Computed values

Crystal  Case  Method  Remark  ion-clamped dielectric constant perpendicular to c  Electronic dielectric constant along [0001]
wurtzite GaN with Mg on 16.7% of the cation sites and Si on 16.7% of the cation sites  (0001) film at -2% biaxial strain, one quasi-random Ga32Mg8Si8N48 cell  DFT (LDA)  the same calculation in r2SCAN+rVV10 missed its lab check  5.20  5.52
wurtzite GaN with Ca on 12.5% of the cation sites and Si on 12.5% of the cation sites  stress-free, one quasi-random Ga36Ca6Si6N48 cell  DFT-PBEsol  the same calculation in r2SCAN+rVV10 missed its lab check  5.85  5.96
wz-AlN with a cation-site La concentration of 33.3%  cell and ions relaxed to zero stress, single Al₃₂La₁₆N₄₈ SQS cell  r²SCAN+rVV10  this method missed its lab check  6.03  6.00
(Mg, Hf)-codoped w-AlN with Mg on 16.7% and Hf on 16.7% of cation sites  (0001) film, ε_xx = ε_yy = +1%, single SQS cell (Al₃₂Mg₈Hf₈N₄₈)  DFT (LDA)  the same calculation in r2SCAN+rVV10 missed its lab check  5.15  5.47
(Ca, Zr)-codoped w-GaN with Ca on 8.33% and Zr on 8.33% of cation sites  (0001) film, ε_xx = ε_yy = +2%, single SQS cell (Ga₄₀Ca₄Zr₄N₄₈)  DFT-r2SCAN  the same calculation in r2SCAN+rVV10 missed its lab check  5.86  5.93
(Ca, Ti)-codoped w-GaN with Ca on 8.33% and Ti on 8.33% of cation sites  (0001) film, ε_xx = ε_yy = +2%, single SQS cell (Ga₄₀Ca₄Ti₄N₄₈)  DFT-PBEsol  the same calculation in r2SCAN+rVV10 missed its lab check  6.46  6.65
wurtzite GaN with Be on 16.7% of the cation sites and Sn on 16.7% of the cation sites  stress-free, one quasi-random Ga32Be8Sn8N48 cell  DFT (LDA)  the same calculation in r2SCAN+rVV10 missed its lab check  6.15  6.38
(Be, Ge)-codoped w-AlN with Be on 12.5% and Ge on 12.5% of cation sites  cell and ions relaxed to zero stress, single Al₃₆Be₆Ge₆N₄₈ SQS cell  DFT-r2SCAN  the same calculation in r2SCAN+rVV10 missed its lab check  4.40  4.62
wz-AlN with Y on 25% of all cation sites, ordered into alternate cation layers along c  Al₃₆Y₁₂N₄₈ supercell, zero stress  r²SCAN+rVV10  this method missed its lab check  5.11  4.94
(Zn, Hf)-codoped w-AlN with Zn on 16.7% and Hf on 16.7% of cation sites  cell and ions relaxed to zero stress, single Al₃₂Zn₈Hf₈N₄₈ SQS cell  DFT-HSE06  the same calculation in r2SCAN+rVV10 missed its lab check  4.83  5.04
(Mg, Ti)-codoped w-Al₀.₆₇Sc₀.₃₃N with Mg on 4.17% and Ti on 4.17% of cation sites  cell and ions relaxed to zero stress, single Al₂₈Sc₁₆Ti₂Mg₂N₄₈ SQS cell  DFT-HSE06  the same calculation in r2SCAN+rVV10 missed its lab check  4.86  5.14
wurtzite Al0.75Sc0.25N with La on 16.7% of the cation sites  (0001) film at +2% biaxial strain, one quasi-random Al28Sc12La8N48 cell  DFT-r2SCAN  the same calculation in r2SCAN+rVV10 missed its lab check  5.66  5.77
Al₀.₇₅Sc₀.₂₅N (wurtzite), Zr content 6.25% of cation sites, compensating cation vacancies 2.08% of cation sites  (0001) film, ε_xx = ε_yy = +3%, single SQS cell (Al₃₂Sc₁₂Zr₃N₄₈)  DFT-PBEsol  the same calculation in r2SCAN+rVV10 missed its lab check  5.58  6.08
wurtzite GaN with Ca on 8.33% of the cation sites and Sn on 8.33% of the cation sites  stress-free, one quasi-random Ga40Ca4Sn4N48 cell  r²SCAN+rVV10  this method missed its lab check  5.71  5.87
wurtzite AlN with Sc on 33.3% of the cation sites, with the dopants confined to every second basal plane  stress-free, Al32Sc16N48 cell  DFT (LDA)  the same calculation in r2SCAN+rVV10 missed its lab check  5.43  5.54
wurtzite GaN with Dy on 16.7% of the cation sites  stress-free, one quasi-random Ga40Dy8N48 cell  DFT-r2SCAN  the same calculation in r2SCAN+rVV10 missed its lab check  5.78  5.89
(Zn, Hf)-codoped w-AlN with Zn on 4.17% and Hf on 4.17% of cation sites  cell and ions relaxed to zero stress, single Al₄₄Zn₂Hf₂N₄₈ SQS cell  DFT-HSE06  the same calculation in r2SCAN+rVV10 missed its lab check  4.29  4.50
hexagonal wurtzite Al₀.₇₅Sc₀.₂₅N having Ca on 6.25% of its cation sites and compensating vacancies on 2.08% of its N sites  cell and ions relaxed to zero stress, single Al₃₃Sc₁₂Ca₃N₄₇ SQS cell  DFT-HSE06  the same calculation in r2SCAN+rVV10 missed its lab check  4.69  4.91
wz-GaN with a cation-site La concentration of 41.7%  cell and ions relaxed to zero stress, single Ga₂₈La₂₀N₄₈ SQS cell  DFT (LDA)  the same calculation in r2SCAN+rVV10 missed its lab check  7.89  7.78
B4 AlN with 8.33% P occupancy of the anion site  Al₄₈P₄N₄₄ supercell, zero stress  DFT-PBEsol  the same calculation in r2SCAN+rVV10 missed its lab check  5.03  5.40
(Sr, Si)-codoped w-AlN with Sr on 8.33% and Si on 8.33% of cation sites  cell and ions relaxed to zero stress, single Al₄₀Sr₄Si₄N₄₈ SQS cell  DFT (LDA)  the same calculation in r2SCAN+rVV10 missed its lab check  4.78  4.95
wz-ZnO with a cation-site Mg concentration of 50%  (0001) film, ε_xx = ε_yy = +1%, single SQS cell (Zn₂₄Mg₂₄O₄₈)  r²SCAN+rVV10  this method missed its lab check  3.41  3.48
(Be, Hf)-codoped w-AlN with Be on 12.5% and Hf on 12.5% of cation sites  cell and ions relaxed to zero stress, single Al₃₆Be₆Hf₆N₄₈ SQS cell  DFT-PBEsol  the same calculation in r2SCAN+rVV10 missed its lab check  5.14  5.45
wurtzite ZnO with Ca on 8.33% of the cation sites  (0001) film at +1% biaxial strain, one quasi-random Zn44Ca4O48 cell  DFT-PBEsol  the same calculation in r2SCAN+rVV10 missed its lab check  4.88  4.93